Simulation summary

formula & symmetry & functional & average Na Bader charge [e] & average Ag Bader charge [e] & average In Bader charge [e] & average I Bader charge [e] \\
\hline
Na$_{2}$AgInI$_{6}$ & R3 & r2SCAN+rVV10 & 0.86 & 0.36 & 1.23 & -0.55 \\